We ran DD-RSH-CAM on the Fe<sub>Ga</sub> defect in cubic GaP and found that its nearest-neighbour distance d<sub>NN</sub> of Fe (neighbour: P), charge 0 is 2.38 Å, its magnitude of the Fe displacement from its lattice site for defect charge 0 is 0.04 Å, its nearest-neighbour distance d<sub>NN</sub> of Fe (neighbour: P), charge -1 is 2.38 Å and its magnitude of the Fe displacement from its lattice site for defect charge -1 is 0.03 Å.